Relaxed structures from a DFT study of these cases:
- C on N's site with added H near the interface of Al2O3 on GaN(0001)
- C on N's site near the interface of Al2O3 on GaN(0001)

They can include metastable forms and reference structures, such as a clean host or a free molecule. Learned potentials proposed many of the starting structures, and made any amorphous part.

A periodic cell (Al52CGa75H5N74O79), relaxed in r2SCAN:
286
Lattice="11.4785 0 0 -0.4415 11.47 0 -0.3313 -0.3754 23.6772" pbc="T T T"
N 7.854 5.493 0.035
N 0.791 10.078 0.032
N 8.731 2.451 0.107
N 2.52 4 0.076
N 10.946 4.779 0.121
N 6.532 0.164 0.226
N 0.332 1.678 0.182
N 4.744 6.258 0.167
N 1.679 7.054 0.246
N 6.958 8.547 0.151
N 3.901 9.358 0.188
N 10.039 7.827 0.289
N 9.15 10.879 0.28
Ga 5.155 1.478 0.672
Ga 2.156 2.187 0.693
Ga 7.346 3.734 0.669
Ga 2.541 10.62 0.743
Ga 8.293 0.721 0.84
Ga 10.469 2.999 0.761
Ga 4.306 4.462 0.75
Ga 1.218 5.236 0.798
Ga 9.568 5.999 0.8
Ga 6.549 6.744 0.774
Ga 3.476 7.565 0.817
Ga 0.337 8.348 0.83
Ga 5.664 9.82 0.827
Ga 10.962 11.325 0.788
Ga 8.679 9.075 0.887
N 5.182 1.436 2.661
N 2.115 2.192 2.657
N 10.496 2.956 2.712
N 7.384 3.727 2.667
N 4.3 4.483 2.709
N 1.219 5.253 2.735
N 9.602 6.01 2.748
N 6.522 6.779 2.733
N 2.537 10.614 2.705
N 10.95 11.356 2.727
N 8.28 0.677 2.766
N 3.432 7.554 2.751
N 0.347 8.32 2.762
N 8.717 9.081 2.81
N 5.643 9.846 2.762
Ga 3.429 0.927 3.341
Ga 0.362 1.676 3.329
Ga 8.707 2.473 3.34
Ga 5.63 3.211 3.334
Ga 6.501 0.176 3.365
Ga 2.541 3.967 3.358
Ga 10.932 4.741 3.372
Ga 7.833 5.494 3.362
Ga 4.753 6.263 3.362
Ga 1.667 7.033 3.391
Ga 10.056 7.794 3.392
Ga 6.949 8.56 3.406
Ga 3.863 9.346 3.372
Ga 0.794 10.098 3.398
Ga 9.176 10.876 3.391
N 6.512 0.17 5.315
N 3.425 0.923 5.301
N 0.363 1.655 5.281
N 8.706 2.45 5.295
N 5.635 3.218 5.295
N 2.53 3.967 5.305
N 10.913 4.717 5.321
N 7.841 5.513 5.317
N 4.748 6.277 5.315
N 1.655 7.03 5.324
N 10.058 7.794 5.346
N 6.959 8.577 5.349
N 3.863 9.343 5.322
N 0.786 10.087 5.341
N 9.182 10.873 5.341
Ga 10.489 2.902 5.85
Ga 5.184 1.44 5.947
Ga 7.396 3.735 5.946
Ga 4.294 4.487 5.936
Ga 8.279 0.667 5.955
Ga 2.106 2.192 5.974
Ga 1.201 5.243 6.015
Ga 9.608 6.006 5.968
Ga 6.515 6.786 5.956
Ga 3.416 7.553 5.953
Ga 0.349 8.302 5.992
Ga 8.738 9.083 5.966
Ga 5.626 9.86 5.959
Ga 2.545 10.617 5.974
Ga -0.524 11.361 5.984
N 10.536 2.743 7.828
N 8.303 0.69 7.912
N 5.189 1.447 7.896
N 2.112 2.159 7.94
H 11.153 3.56 7.889
N 7.426 3.751 7.901
N 4.318 4.492 7.882
N 9.538 6.087 7.932
N 6.516 6.818 7.902
N 3.436 7.588 7.904
N 0.342 8.319 7.95
N 8.736 9.12 7.919
N 5.636 9.891 7.907
N 2.543 10.618 7.925
N -0.509 11.319 7.944
C 1.19 5.234 7.986
Ga 8.728 2.47 8.542
Ga 5.637 3.232 8.507
Ga 4.746 6.289 8.494
Ga 6.962 8.617 8.52
Ga 3.874 9.363 8.544
Ga 6.523 0.205 8.556
Ga 3.445 0.916 8.586
Ga 0.41 1.56 8.647
Ga 2.551 3.968 8.569
Ga 7.804 5.543 8.579
Ga 1.693 7.047 8.581
Ga 10.042 7.871 8.588
Ga 0.81 10.06 8.62
Ga 9.19 10.892 8.578
Ga 10.941 5.186 8.793
N 5.647 3.254 10.436
N 4.776 6.321 10.422
N 6.504 0.257 10.506
N 3.413 0.919 10.545
N 8.76 2.473 10.469
N 7.808 5.546 10.541
N 6.989 8.672 10.454
N 3.865 9.381 10.487
N 9.222 10.895 10.527
N 0.356 1.637 10.631
N 2.624 3.956 10.551
N 1.707 7.047 10.6
N 10.068 7.766 10.55
N 0.807 10.024 10.588
N 10.862 4.792 10.659
Ga 1.275 5.223 11.041
Ga 10.487 2.937 11.148
Ga 7.4 3.727 11.06
Ga 4.391 4.554 11.084
Ga 6.497 6.881 11.083
Ga 3.494 7.597 11.101
Ga 8.767 9.123 11.104
Ga 5.638 9.934 11.071
Ga 8.293 0.684 11.175
Ga 5.158 1.523 11.172
Ga 2.143 2.204 11.226
Ga 2.547 10.61 11.215
Ga 9.503 6.057 11.34
Ga 0.345 8.243 11.273
Ga -0.507 11.268 11.311
H 8.345 0.656 12.708
O 6.579 7.408 12.845
O 4.801 1.934 12.949
O 7.325 3.367 12.88
O 4.791 4.787 12.931
O 1.13 5.021 12.868
O 3.887 7.519 12.903
O 9.07 8.972 12.933
O 5.337 10.015 12.887
O 1.829 2.431 13.064
O 10.401 3.003 13.086
O -0.252 10.71 13.105
O 2.554 10.84 13.099
O 9.006 6.147 13.17
O 0.212 7.85 13.181
Al 8.129 7.694 13.686
Al 5.606 3.31 13.751
Al 0.514 3.586 13.803
Al 5.291 8.4 13.818
Al 8.733 2.906 13.893
Al 4.036 6.076 13.927
Al 4.164 10.915 13.946
Al 0.843 6.38 13.955
Al 10.567 9.203 14.087
Al 1.132 11.143 14.313
Al 2.84 2.4 14.542
O 8.653 1.336 14.761
O -0.294 5.24 14.836
O 2.435 6.208 14.772
Al 9.333 5.747 14.94
O 6.961 8.635 14.871
O 5.536 0.479 15.024
O 4.117 3.595 15.001
O 4.247 9.436 14.98
O 5.083 6.869 15.075
O 9.641 7.638 15.12
O 3.047 0.743 15.227
O 0.418 0.788 15.185
O 6.649 2.983 15.234
O 8.971 4.024 15.191
O 0.709 9.63 15.241
O 9.439 10.252 15.23
Al 10.144 0.507 15.378
O 1.359 3.15 15.373
Al 7.024 1.182 15.603
O 7.524 5.95 15.676
Al 7.959 9.65 15.962
Al 6.497 7.328 16.142
Al 7.454 4.226 16.298
Al 4.499 0.846 16.511
Al 2.424 6.501 16.518
Al 0.622 1.979 16.646
Al -0.157 5.073 16.64
O 7.252 11.105 16.573
Al 4.338 3.965 16.731
Al 4.068 9.168 16.669
O 10.322 1.448 16.85
O 0.745 6.511 16.902
O 2.587 8.225 16.855
Al 0.973 9.102 16.898
O 9.73 5.833 16.968
Al 9.616 7.619 17.036
O 7.965 8.282 17.101
O 6.144 1.452 17.22
O 3.805 2.371 17.286
O 5.915 4.524 17.376
O 3.223 5.216 17.42
O 5.324 8.065 17.36
O 10.764 8.91 17.446
O -0.01 3.562 17.515
O 3.975 10.76 17.47
O 8.5 3.825 17.779
Al 9.553 2.463 18.036
Al 7.138 0.377 18.093
O 1.504 1.395 18.126
O 1.552 9.859 18.48
Al 9.054 5.365 18.703
O 8.487 1.196 18.771
Al 3.292 2.322 18.976
O 9.691 7.228 19.011
Al 5.065 7.679 19.072
Al 10.264 9.308 19.129
Al 1.526 -0.02 19.214
Al 5.884 4.639 19.205
O 5.901 10.799 19.261
O -0.636 11.024 19.318
Al 0.304 3.474 19.391
O 2.128 3.679 19.353
Al 2.922 5.321 19.378
O 4.641 6.013 19.425
O 3.741 8.815 19.43
O 8.673 10.127 19.359
Al 4.086 10.655 19.368
O 10.559 2.201 19.509
O 10.7 4.964 19.452
O 1.668 6.644 19.461
O 3.389 0.604 19.606
Al 9.856 0.505 19.686
O 4.799 3.271 19.672
O 7.528 5.211 19.708
Al 1.939 8.448 19.654
Al -0.2 6.669 19.822
O 6.495 8.092 19.94
Al 7.106 9.686 19.868
O 0.112 8.504 20.083
O 1.575 -0.283 21.141
O 6.723 2.082 21.338
O 0.529 3.625 21.312
O 3.037 5.136 21.304
O 3.974 10.62 21.329
O 9.316 0.628 21.417
O 5.798 4.769 21.529
O 2.036 8.647 21.473
O 3.395 2.284 21.55
Al 5.231 2.936 21.556
O 8.954 3.854 21.578
O 10.779 6.317 21.561
O 7.232 9.756 21.638
Al 3.16 0.455 21.68
Al 7.595 5.129 21.652
O 8.015 6.918 21.726
O 4.825 7.639 21.743
O 10.017 9.259 21.734
Al 0.472 9.587 21.766
Al 8.338 2.13 21.897
Al 2.227 3.642 21.867
Al 10.599 4.517 21.918
Al 6.626 8.065 21.891
Al 4.471 5.893 21.984
Al 3.66 9 22.013
Al 9.622 7.523 22.142
Al 8.756 10.473 22.14
H -0.021 1.282 22.838
H 6.231 -0.242 22.882
H 1.346 6.707 22.904
N 3.089 0.503 23.648
N 5.252 2.859 23.644

A periodic cell (Al52CGa75H5N74O79), relaxed in r2SCAN:
286
Lattice="11.4785 0 0 -0.4415 11.47 0 -0.3313 -0.3754 23.6772" pbc="T T T"
N 7.852 5.506 0.034
N 0.788 10.101 0.033
N 8.734 2.468 0.107
N 2.52 4.016 0.079
N 10.948 4.796 0.118
N 6.954 8.563 0.149
N 6.533 0.183 0.231
N 0.331 1.701 0.181
N 4.743 6.274 0.166
N 1.678 7.074 0.247
N 3.901 9.374 0.187
N 10.037 7.844 0.288
N 9.148 10.902 0.28
Ga 5.154 1.495 0.674
Ga 2.152 2.204 0.701
Ga 7.348 3.747 0.674
Ga 2.542 10.638 0.739
Ga 8.293 0.744 0.85
Ga 10.469 3.02 0.766
Ga 4.308 4.478 0.75
Ga 1.218 5.254 0.798
Ga 9.567 6.011 0.794
Ga 6.548 6.759 0.773
Ga 3.477 7.582 0.815
Ga 0.335 8.369 0.827
Ga 5.662 9.839 0.827
Ga 10.959 11.354 0.789
Ga 8.674 9.098 0.878
N 5.179 1.454 2.663
N 2.105 2.212 2.668
N 10.495 2.985 2.714
N 7.388 3.738 2.672
N 4.303 4.501 2.709
N 1.221 5.277 2.736
N 9.599 6.021 2.738
N 6.521 6.797 2.732
N 2.539 10.636 2.701
N 10.941 11.396 2.729
N 8.28 0.706 2.776
N 3.433 7.574 2.75
N 0.34 8.348 2.762
N 8.706 9.109 2.797
N 5.638 9.868 2.762
Ga 3.426 0.95 3.342
Ga 5.633 3.226 3.335
Ga 6.5 0.198 3.368
Ga 0.345 1.716 3.359
Ga 8.722 2.498 3.372
Ga 2.543 3.988 3.357
Ga 10.935 4.763 3.383
Ga 7.832 5.506 3.36
Ga 4.753 6.281 3.361
Ga 1.666 7.058 3.38
Ga 10.032 7.81 3.36
Ga 6.943 8.58 3.402
Ga 3.86 9.367 3.371
Ga 0.788 10.14 3.374
Ga 9.171 10.899 3.394
N 6.512 0.189 5.318
N 3.418 0.943 5.303
N 0.339 1.712 5.319
N 8.736 2.48 5.328
N 5.638 3.229 5.296
N 2.538 3.992 5.301
N 10.933 4.764 5.324
N 7.837 5.521 5.311
N 4.744 6.297 5.318
N 1.646 7.081 5.323
N 10.018 7.814 5.305
N 6.946 8.595 5.344
N 3.856 9.362 5.327
N 0.775 10.148 5.315
N 9.176 10.891 5.344
Ga 4.303 4.5 5.934
Ga 6.522 6.8 5.946
Ga 0.297 8.368 5.858
Ga 11.379 -0.06 5.99
Ga 8.282 0.694 5.964
Ga 5.18 1.454 5.951
Ga 2.1 2.217 5.973
Ga 10.505 2.988 5.989
Ga 7.4 3.741 5.956
Ga 1.222 5.283 6.012
Ga 9.604 6.025 5.965
Ga 3.413 7.573 5.953
Ga 8.72 9.104 5.965
Ga 5.622 9.88 5.961
Ga 2.537 10.637 5.968
N 0.154 8.418 7.826
N -0.078 -0.101 7.95
N 8.287 0.674 7.918
N 5.171 1.441 7.9
N 2.103 2.167 7.936
N 7.413 3.731 7.909
N 4.338 4.496 7.882
N 9.58 6.024 7.92
N 6.562 6.818 7.894
H 0.567 7.484 7.897
N 3.502 7.592 7.915
N 8.709 9.117 7.917
N 5.622 9.897 7.911
N 2.528 10.607 7.923
N 10.505 2.953 7.951
C 1.219 5.275 7.981
Ga 8.74 2.452 8.549
Ga 5.64 3.219 8.515
Ga 2.567 3.95 8.548
Ga 4.835 6.271 8.495
Ga 6.947 8.628 8.524
Ga 6.513 0.209 8.565
Ga 3.423 0.917 8.587
Ga 0.343 1.677 8.626
Ga 10.918 4.766 8.604
Ga 7.841 5.513 8.564
Ga 9.938 7.794 8.595
Ga 3.876 9.379 8.562
Ga 0.794 10.096 8.619
Ga 9.184 10.889 8.579
Ga 2.035 6.788 8.782
N 5.636 3.245 10.444
N 4.785 6.316 10.426
N 6.488 0.252 10.516
N 3.402 0.907 10.545
N 8.74 2.444 10.491
N 2.618 3.948 10.538
N 7.812 5.527 10.531
N 10.066 7.747 10.54
N 6.986 8.663 10.459
N 3.864 9.375 10.501
N 9.217 10.881 10.527
N 0.346 1.627 10.629
N 10.859 4.736 10.603
N 0.804 10 10.573
N 1.748 7.014 10.665
Ga 1.218 5.168 11.035
Ga 7.395 3.71 11.06
Ga 4.381 4.545 11.088
Ga 6.52 6.863 11.089
Ga 8.771 9.111 11.105
Ga 5.642 9.93 11.083
Ga 8.282 0.666 11.189
Ga 5.141 1.519 11.184
Ga 2.126 2.193 11.213
Ga 10.473 2.917 11.158
Ga 3.538 7.603 11.156
Ga 2.539 10.602 11.218
Ga 9.532 6.009 11.295
Ga 0.338 8.224 11.257
Ga -0.51 11.264 11.297
H 8.319 0.593 12.722
O 7.321 3.358 12.885
O 4.797 4.793 12.927
O 1.119 4.999 12.867
O 6.592 7.389 12.851
O 3.908 7.517 12.94
O 9.079 8.961 12.93
O 5.341 10.002 12.897
O 4.765 1.956 12.96
O 1.83 2.415 13.053
O 10.4 2.982 13.103
O -0.241 10.699 13.091
O 2.559 10.823 13.099
O 9.033 6.13 13.151
O 0.224 7.837 13.162
Al 8.149 7.672 13.68
Al 5.611 3.317 13.755
Al 0.519 3.56 13.805
Al 5.314 8.391 13.837
Al 8.733 2.901 13.898
Al 4.046 6.061 13.949
Al 0.845 6.365 13.945
Al 4.164 10.897 13.958
Al 10.575 9.197 14.078
Al 1.134 11.136 14.307
Al 2.871 2.391 14.511
O 8.655 1.331 14.762
O -0.286 5.235 14.844
O 2.434 6.202 14.771
Al 9.346 5.735 14.928
O 6.971 8.625 14.869
O 5.543 0.479 15.016
O 4.122 3.614 14.998
O 4.262 9.428 14.994
O 5.093 6.855 15.096
O 9.651 7.63 15.111
O 3.061 0.735 15.216
O 0.424 0.778 15.181
O 6.65 2.983 15.238
O 8.975 4.018 15.195
O 0.713 9.619 15.232
O 9.445 10.249 15.222
Al 10.15 0.505 15.375
O 1.382 3.135 15.363
Al 7.028 1.179 15.601
O 7.537 5.949 15.668
Al 7.965 9.647 15.955
Al 6.51 7.323 16.151
Al 7.46 4.227 16.299
Al 4.506 0.847 16.508
Al 2.426 6.504 16.516
Al 0.637 1.981 16.636
Al -0.152 5.082 16.645
O 7.256 11.099 16.571
Al 4.342 3.972 16.73
Al 4.077 9.169 16.682
O 10.334 1.456 16.841
O 0.747 6.525 16.903
O 2.595 8.226 16.856
Al 0.977 9.097 16.893
O 9.734 5.833 16.971
Al 9.624 7.618 17.03
O 7.974 8.279 17.096
O 6.15 1.448 17.216
O 3.815 2.374 17.28
O 5.919 4.533 17.375
O 3.224 5.221 17.42
O 5.336 8.069 17.368
O 10.766 8.915 17.44
O 0.003 3.567 17.51
O 3.981 10.765 17.473
O 8.504 3.828 17.781
Al 9.562 2.468 18.028
Al 7.147 0.376 18.089
O 1.514 1.4 18.12
O 1.554 9.863 18.475
Al 9.057 5.369 18.703
O 8.496 1.199 18.761
Al 3.294 2.327 18.969
O 9.696 7.234 19.009
Al 5.068 7.687 19.079
Al 10.266 9.315 19.122
Al 1.531 -0.015 19.209
Al 5.887 4.647 19.204
O 5.906 10.807 19.263
O -0.633 11.032 19.311
Al 0.309 3.481 19.388
O 2.131 3.685 19.351
Al 2.924 5.328 19.378
O 4.642 6.021 19.426
O 3.744 8.825 19.432
O 8.677 10.134 19.357
Al 4.092 10.666 19.371
O 10.566 2.208 19.503
O 10.706 4.971 19.451
O 1.671 6.652 19.462
O 3.393 0.613 19.606
Al 9.862 0.514 19.683
O 4.8 3.28 19.67
O 7.53 5.221 19.707
Al 1.94 8.457 19.654
Al -0.197 6.678 19.821
O 6.499 8.102 19.944
Al 7.111 9.695 19.87
O 0.112 8.514 20.082
O 1.577 -0.271 21.138
O 6.725 2.094 21.339
O 0.531 3.634 21.312
O 3.038 5.145 21.304
O 3.976 10.633 21.331
O 9.318 0.641 21.413
O 5.799 4.78 21.527
O 2.035 8.66 21.474
O 3.398 2.296 21.553
Al 5.232 2.947 21.555
O 8.956 3.866 21.577
O 10.779 6.329 21.559
O 7.235 9.768 21.64
Al 3.16 0.469 21.679
Al 7.596 5.141 21.651
O 8.016 6.929 21.727
O 4.823 7.65 21.741
O 10.019 9.274 21.736
Al 0.471 9.602 21.765
Al 8.339 2.143 21.897
Al 2.229 3.652 21.87
Al 10.602 4.528 21.916
Al 6.626 8.078 21.892
Al 4.472 5.904 21.983
Al 3.661 9.013 22.012
Al 9.623 7.537 22.14
Al 8.758 10.49 22.141
H -0.02 1.308 22.837
H 6.237 -0.222 22.887
H 1.345 6.726 22.904
N 3.087 0.522 23.65
N 5.254 2.875 23.646

A periodic cell (Al52CGa75H5N74O79), relaxed in r2SCAN:
286
Lattice="11.4785 0 0 -0.4415 11.47 0 -0.3313 -0.3754 23.6772" pbc="T T T"
N 7.859 5.499 0.031
N 0.792 10.091 0.031
N 8.739 2.46 0.103
N 2.524 4.009 0.074
N 10.952 4.789 0.119
N 6.962 8.556 0.146
N 6.54 0.177 0.224
N 0.336 1.691 0.179
N 4.747 6.267 0.163
N 1.684 7.067 0.245
N 3.905 9.369 0.185
N 10.043 7.836 0.287
N 9.153 10.892 0.28
Ga 5.159 1.487 0.668
Ga 2.157 2.197 0.695
Ga 7.354 3.74 0.67
Ga 4.312 4.47 0.745
Ga 2.544 10.632 0.737
Ga 8.3 0.737 0.847
Ga 10.475 3.01 0.762
Ga 1.223 5.248 0.796
Ga 9.574 6.007 0.797
Ga 6.555 6.752 0.767
Ga 3.482 7.576 0.814
Ga 0.341 8.361 0.828
Ga 5.671 9.833 0.82
Ga 10.965 11.343 0.791
Ga 8.683 9.087 0.882
N 5.189 1.448 2.655
N 2.114 2.206 2.661
N 10.505 2.976 2.71
N 7.399 3.733 2.667
N 4.313 4.494 2.702
N 1.231 5.271 2.734
N 9.613 6.021 2.743
N 6.535 6.792 2.725
N 2.544 10.631 2.7
N 10.956 11.384 2.732
N 8.292 0.698 2.772
N 3.443 7.569 2.75
N 0.355 8.338 2.762
N 8.726 9.097 2.803
N 5.655 9.862 2.755
Ga 3.435 0.946 3.337
Ga 5.645 3.22 3.328
Ga 4.768 6.274 3.348
Ga 6.512 0.193 3.361
Ga 0.357 1.707 3.357
Ga 8.732 2.491 3.366
Ga 2.553 3.98 3.35
Ga 10.943 4.754 3.377
Ga 7.845 5.502 3.356
Ga 1.676 7.05 3.387
Ga 10.059 7.806 3.381
Ga 6.96 8.573 3.4
Ga 3.875 9.368 3.358
Ga 0.799 10.124 3.39
Ga 9.184 10.891 3.394
N 6.527 0.189 5.309
N 3.432 0.943 5.295
N 0.354 1.704 5.314
N 8.746 2.474 5.32
N 5.651 3.227 5.287
N 2.551 3.981 5.295
N 10.939 4.751 5.317
N 7.855 5.518 5.307
N 4.77 6.289 5.303
N 1.674 7.059 5.333
N 10.064 7.81 5.333
N 6.974 8.591 5.342
N 3.88 9.373 5.31
N 0.79 10.124 5.334
N 9.193 10.886 5.342
Ga 5.194 1.453 5.944
Ga 7.413 3.739 5.949
Ga 4.315 4.495 5.924
Ga 6.542 6.796 5.944
Ga 3.459 7.581 5.908
Ga 0.339 8.344 5.949
Ga 5.649 9.88 5.949
Ga -0.082 -0.068 5.991
Ga 8.297 0.688 5.958
Ga 2.114 2.211 5.977
Ga 10.513 2.973 5.982
Ga 1.226 5.244 6.003
Ga 9.62 6.02 5.967
Ga 8.752 9.097 5.972
Ga 2.552 10.641 5.964
N -0.067 -0.082 7.948
N 8.301 0.666 7.91
N 5.188 1.448 7.892
N 2.118 2.182 7.937
N 10.506 2.942 7.941
N 7.426 3.737 7.9
N 4.345 4.499 7.867
N 9.588 6.029 7.916
N 6.546 6.819 7.888
N 3.47 7.609 7.887
N 0.348 8.358 7.932
N 8.779 9.093 7.924
N 5.654 9.891 7.897
N 2.545 10.633 7.915
C 1.219 5.241 8.003
Ga 1.688 7.048 8.254
Ga 6.527 0.209 8.549
Ga 8.743 2.448 8.539
Ga 5.651 3.23 8.502
Ga 2.583 3.98 8.55
Ga 4.781 6.286 8.467
Ga 6.99 8.617 8.507
Ga 3.888 9.394 8.52
Ga 3.436 0.933 8.58
Ga 0.359 1.689 8.621
Ga 10.906 4.754 8.58
Ga 7.843 5.527 8.553
Ga 10.074 7.78 8.58
Ga 0.802 10.111 8.609
Ga 9.205 10.884 8.573
N 5.64 3.254 10.431
N 4.815 6.308 10.393
N 6.997 8.667 10.444
N 6.501 0.261 10.499
N 3.41 0.918 10.54
N 8.74 2.448 10.481
N 2.625 3.955 10.541
N 7.825 5.528 10.522
N 10.073 7.75 10.543
N 3.882 9.409 10.461
N 9.226 10.888 10.524
N 0.353 1.644 10.629
N 10.848 4.734 10.58
N 0.808 10.028 10.578
Ga 1.201 5.141 10.994
N 1.748 7.032 11.015
Ga 7.398 3.715 11.052
Ga 4.387 4.552 11.075
Ga 6.543 6.864 11.07
Ga 3.631 7.633 11.051
Ga 8.773 9.116 11.093
Ga 5.662 9.944 11.06
Ga 8.29 0.672 11.179
Ga 5.154 1.524 11.167
Ga 2.136 2.2 11.217
Ga 10.467 2.919 11.151
Ga 2.547 10.616 11.211
Ga 9.538 6.009 11.291
Ga 0.274 8.303 11.303
Ga -0.507 11.29 11.297
H 1.891 7.018 12.031
H 8.324 0.607 12.712
O 6.604 7.388 12.835
O 4.79 1.938 12.942
O 7.31 3.365 12.878
O 4.781 4.789 12.918
O 1.046 4.992 12.856
O 3.928 7.523 12.877
O 9.081 8.967 12.925
O 5.352 10.002 12.875
O 1.822 2.418 13.059
O 10.376 2.966 13.095
O 9.033 6.126 13.149
O -0.242 10.7 13.088
O 2.562 10.83 13.096
O 0.186 7.848 13.22
Al 5.596 3.311 13.744
Al 8.156 7.675 13.673
Al 0.489 3.547 13.8
Al 5.32 8.388 13.811
Al 8.711 2.891 13.892
Al 4.033 6.077 13.913
Al 4.174 10.888 13.933
Al 0.775 6.338 13.979
Al 10.567 9.21 14.092
Al 1.129 11.153 14.309
Al 2.831 2.403 14.538
O 2.414 6.208 14.731
O 8.629 1.322 14.76
O -0.331 5.203 14.855
Al 9.311 5.722 14.934
O 6.964 8.618 14.86
O 5.514 0.472 15.017
O 4.104 3.603 14.992
O 4.26 9.418 14.97
O 5.077 6.856 15.07
O 9.62 7.618 15.117
O 3.02 0.749 15.232
O 0.394 0.794 15.163
O 6.625 2.974 15.233
O 8.946 4.003 15.195
O 0.702 9.647 15.243
O 9.431 10.245 15.227
Al 10.125 0.504 15.373
O 1.349 3.145 15.37
Al 7.003 1.172 15.598
O 7.514 5.934 15.672
Al 7.949 9.64 15.956
Al 6.493 7.316 16.137
Al 7.439 4.211 16.301
Al 4.479 0.842 16.505
Al 2.416 6.5 16.486
Al 0.612 1.971 16.637
O 7.235 11.091 16.565
Al 4.329 3.967 16.722
Al -0.174 5.065 16.651
Al 4.065 9.161 16.659
O 10.312 1.44 16.847
O 2.579 8.222 16.836
O 0.736 6.505 16.864
Al 0.969 9.105 16.893
O 9.715 5.825 16.978
Al 9.605 7.611 17.032
O 7.955 8.273 17.097
O 6.13 1.44 17.214
O 3.799 2.373 17.282
O 5.905 4.522 17.375
O 3.214 5.223 17.401
O 5.318 8.058 17.352
O 10.76 8.9 17.439
O -0.023 3.551 17.516
O 3.964 10.753 17.46
O 8.488 3.817 17.783
Al 9.547 2.458 18.034
Al 7.131 0.37 18.085
O 1.493 1.389 18.115
O 1.548 9.857 18.476
Al 9.046 5.36 18.705
O 8.48 1.188 18.763
Al 3.297 2.326 18.976
O 9.686 7.231 19.013
Al 5.061 7.679 19.066
Al 10.258 9.302 19.123
Al 1.52 -0.02 19.208
Al 5.879 4.64 19.204
O 2.125 3.681 19.342
O 8.668 10.124 19.349
O 5.893 10.794 19.255
O -0.641 11.019 19.313
Al 0.3 3.469 19.389
O 10.699 4.965 19.448
Al 2.913 5.326 19.366
O 4.633 6.013 19.416
O 1.658 6.646 19.447
O 3.735 8.813 19.424
Al 4.078 10.654 19.36
O 10.551 2.197 19.508
O 3.385 0.607 19.597
Al 9.85 0.5 19.68
O 4.8 3.27 19.672
O 7.522 5.214 19.707
Al 1.933 8.448 19.652
Al -0.206 6.671 19.821
O 6.49 8.093 19.936
Al 7.102 9.687 19.864
O 0.107 8.506 20.082
O 1.573 -0.278 21.136
O 6.727 2.089 21.336
O 0.529 3.626 21.308
O 3.032 5.142 21.297
O 3.968 10.624 21.322
O 9.313 0.629 21.411
O 3.394 2.289 21.545
O 5.795 4.774 21.525
O 2.033 8.65 21.471
Al 5.234 2.94 21.556
O 8.956 3.86 21.575
O 10.778 6.32 21.559
O 7.232 9.76 21.633
Al 3.157 0.46 21.675
Al 7.594 5.133 21.651
O 8.015 6.922 21.723
O 4.822 7.644 21.739
O 10.016 9.265 21.734
Al 0.468 9.594 21.764
Al 8.342 2.135 21.894
Al 2.227 3.648 21.865
Al 10.601 4.521 21.917
Al 6.625 8.069 21.887
Al 4.468 5.898 21.979
Al 3.658 9.006 22.009
Al 9.622 7.528 22.14
Al 8.755 10.479 22.141
H -0.017 1.294 22.835
H 6.245 -0.227 22.88
H 1.351 6.72 22.902
N 3.091 0.515 23.645
N 5.258 2.867 23.641
